First-principles data

Task: estimate the r2SCAN molecular dynamics result for a recoiling N atom in disilicon dinitride oxide (sinoite structure, axes c < b < a, bonded to 3 Si, 200-atom cell at 0 K, kicked along [-0.36 -1 0.1], 69° from pointing at a bonded neighbour, on a line that passes 0.2 Å from the O atom 4.1 Å ahead, one trajectory after a recoil of 17.2 eV).
Answer: time at which the potential energy reaches its maximum 53.7 fs, PKA displacement magnitude Δr at maximum E<sub>pot</sub> 3.15 Å, minimum N–N distance reached in the cell 2.16 Å, N–O distance of closest approach in the simulation cell 1.41 Å, N–Si distance of closest approach in the simulation cell 1.54 Å and minimum O–O distance reached in the cell 2.48 Å

Task: estimate the r2SCAN molecular dynamics result for a recoiling P atom in gallium phosphide (space group No. 216) (bonded to 4 Ga, 144-atom cell at 0 K, kicked along [-0.08 -1 -0.75], 33° from pointing at a bonded neighbour, on a line that passes 0.6 Å from the P atom 3.8 Å ahead, one trajectory after a recoil of 20.6 eV).
Answer: time at which the potential energy reaches its maximum 154.2 fs, PKA displacement magnitude Δr at maximum E<sub>pot</sub> 5.46 Å, minimum Ga–Ga distance reached in the cell 2.42 Å, Ga–P distance of closest approach in the simulation cell 1.67 Å and minimum P–P distance reached in the cell 1.90 Å

Q: What does r2SCAN molecular dynamics give for a recoiling O atom in IGZO (layered, Ga/Zn-ordered structure, axes b < a < c, bonded to 3 In and 1 Zn, 182-atom cell at 0 K, kicked about 3° off [001], 60° from pointing at a bonded neighbour, on a line that passes 1.7 Å from the Zn atom 4.1 Å ahead, one trajectory after a recoil of 14.3 eV) (remark: may be off, as a trajectory didn't conserve energy well)?
A: The time at which the potential energy reaches its maximum is 37.2 fs, the PKA displacement magnitude Δr at maximum E<sub>pot</sub> is 2.94 Å, the minimum Ga–Ga distance reached in the cell is 2.81 Å, the Ga–In distance of closest approach in the simulation cell is 3.27 Å, the Ga–O distance of closest approach in the simulation cell is 1.73 Å and the Ga–Zn distance of closest approach in the simulation cell is 2.89 Å.